Task: estimate the MACE-MPA-0 (machine-learned potential) result for SnGe5Pb2 in Pmm2 (-1.5% uniaxial strain along [001]).
Answer: elastic strain energy 0.553 meV per atom and uniaxial tensile stress (negative in compression) -0.399 GPa